cubic RuMoGe in F4̄3m by r2SCAN+rVV10 => ρ 9.01 g cm⁻³, E_hull (compound itself excluded from the hull) 78 meV atom⁻¹, cohesion energy 5.72 eV atom⁻¹, density of states at the Fermi level 0.07 per eV per atom